Computed values

crystal	space group	theory	remark	lowest zone-center optical phonon frequency (negative if imaginary) [cm⁻¹]
ZrTiO₄	P4̄m2, #115	rigid-ion Morse (force field)	-	-142.2
MnFe2	P-3m1	DFT-LDA	-	155.9
InB₅N₆	Cm, #8	PET-MAD-S 1.6 (machine-learned potential)	-	151.0
GdAlO3	P3m1	rigid-ion Morse (force field)	doubtful: it relaxed to a cell whose proportions differ from the given one's by over 8%	142.6